adsorbate-free monoclinic HfO2(-111) surface, ordered monolayer of the phosphonic acid C6H6F9O3P (R-PO(OH)2 → RPO3H* + H*, R = 1H,1H,2H,2H-perfluorohexyl, H* on a surface anion), grafting density 2.29 molecules/nm², 1 per simulation cell | rev-vdW-DF2 (remark: not checked against measurements; protons moved, so the layer isn't quite the equation's product) | reaction energy per molecule (from the uncoated surface and the gas, negative if favourable): -4.06 eV | reaction energy per area (from the uncoated surface and the gas, negative if favourable): -9.3 eV/nm²
gaseous GeO(OH)2⁻, doublet, anion of: dihydroxooxogermanium | ωB97X-D3(BJ) | shortest Ge-O distance (center to ligand): 1.692 Å | longest Ge-O distance (center to ligand): 1.862 Å | smallest O-Ge-O angle: 96 degrees | largest O-Ge-O angle: 118 degrees
InGaZnO4 (amorphous, low density, 5.53 g/cm³), O atom (bonded to 3 In and 1 Ga; 2.69 Å from the defect) at interstitial H (charge -1; as H on metal; nearest metals Zn at 1.6 Å, Ga at 2.0 Å, Zn at 3.0 Å, Zn at 3.1 Å and In at 3.2 Å) | LAK on r2SCAN geometries (remark: such values missed their lab check; a learned potential made the glass; usually not the lowest form at this charge) | quadrupole coupling C_Q of ¹⁷O: -2.84 MHz
Si2 adsorbed on Al-terminated θ-CuAl2(001) | optB88-vdW//rev-vdW-DF2 (remark: the same calculation in rev-vdW-DF2 missed its lab check; some starts fell apart, so it may be short-lived) | formation energy (against SiH4(g) and H2(g)): -0.07 eV
gas-phase dissociation ZnCl2(NCMe) → ZnCl(NCMe) + Cl, NCMe: acetonitrile | r2SCAN-D4//ωB97X-D3(BJ) (remark: not checked against measurements) | bond dissociation energy at 0 K: 4.55 eV
amorphous indium gallium zinc oxide with an atomic ratio of In:Ga:Zn = 4:1:1, O atom (bonded to 2 In and 1 Ga; 2.79 Å from the defect) at an O vacancy (charge 0; the missing O was bonded to 2 In and 1 Ga; nearest metals In at 1.6 Å, In at 1.8 Å, Ga at 2.8 Å, In at 3.2 Å and In at 3.9 Å) | DFT (r2SCAN) (remark: such values missed their lab check; a learned potential made the glass; includes a lasting rearrangement of the glass) | quadrupole coupling C_Q of ¹⁷O: -4.20 MHz | field-gradient asymmetry η: 0.77
wurtzite AlN with Zn on 16.7% of the cation sites and Zr on 16.7% of the cation sites, (0001) film at +3% biaxial strain, one quasi-random Al32Zn8Zr8N48 cell, single domain | DFT (r2SCAN) (remark: the same calculation in r2SCAN+rVV10 missed its lab check) | piezoelectric constant d33,f of a clamped film (along its normal): 13.89 pm/V
amorphous WO3 with 4.1 OH per nm² (a model of tungsten's native oxide), butylphosphonic acid adsorbed, 1.46 nm² cell, gas at 10 Pa | transition-state theory on HSE06-D3(BJ)//r2SCAN+rVV10 (remark: not checked against measurements; one patch of a glass that a learned potential made) | log10 of the equilibrium fractional coverage by the intact molecule, ignoring reactions (250 °C): -0.3